formula  space group  case  theory  remark  result
ferroelectric LiNbO3  R3c  Pt substituting for Li, 1 in 14  WC  -  total magnetic moment per cell 1 Bohr magnetons; highest spin magnetic moment among all atomic sites 0.694 Bohr magnetons
Ba2Cu3BiO6(101) slab  P4/mmm  7.3-Å-thick slab  r2SCAN+rVV10  -  D(E) averaged from about 0.2 eV below to about 0.2 eV above E_F 0.455 states/eV per atom
Zr5Ru6Al  Immm  -  r2SCAN  -  D(E) averaged from about 0.4 eV below to about 0.4 eV above E_F 0.262 states/eV per atom
Rb3K2AgSb2  R-3m  -  MACE-MPA-0 (machine-learned potential)  -  Hill shear modulus 6.15 GPa; Young's modulus (Voigt–Reuss–Hill average) 16.31 GPa; elastic modulus C11 27.50 GPa; elastic modulus C12 11.74 GPa; elastic modulus C13 5.42 GPa; elastic modulus C33 40.10 GPa
Pd2Au3CuSn6(10-10) slab  P-3m1  7.2-Å-thick slab  PET-OMat-S (machine-learned potential)  -  surface formation energy 0.6 J m⁻²
Mg2InCuAl3Ge2  Amm2  -  HSE06  -  theoretical band gap 0.0 eV
MgRuRhSi(110) slab  F-43m  8.4-Å-thick slab  LDA  -  vacuum work function 4.6 eV
Nb5Si3  Fmmm  Ta substituting for Nb (11-fold site), 1 in 20  r2SCAN  -  ΔE_sub 0.1 eV
Hf4CuZn3(110) slab  P4/mmm  11.4-Å-thick slab  HSE06  -  theoretical band gap 0.0 eV
Sc5Co4Sn(110) slab  P4/mmm  8.7-Å-thick slab  HSE12s  doubtful: it includes the strain energy of another functional's geometry  surface formation energy 1.5 J m⁻²
FeB-type TiSi  Pnma  -  HSE06  -  D(E) averaged from about 0.4 eV below to about 0.4 eV above E_F 0.254 states/eV per atom
monoclinic GeO2(001) slab  P21/c  4.4-Å-thick slab  HSE06  -  electron affinity 4.7 eV
CaAlSi  I41md  point defect Sb_Si, 1 out of 10  AM05  -  D(E) averaged from about 0.4 eV below to about 0.4 eV above E_F 0.342 states/eV per atom
ordered InP0.6Sb0.4  C2  neutral point defect V_In (site 3 of 3), supercell size: 40 atoms  r2SCAN  -  average displacement of first-nearest-neighbor atoms away from the defect site -0.262 angstrom; largest host-atom relaxation distance 0.634 angstrom
Ce2GeBr2  P-3m1  -  rev-vdW-DF2  -  average volume per atom 31 Å3/atom
TiMo3Se4Te4  P3m1  neutral point defect V_Mo (site 2 of 3), 36-atom supercell, referenced to the pure elements  PBEsol  doubtful: it includes the strain energy of another functional's geometry  formation enthalpy 3.9 eV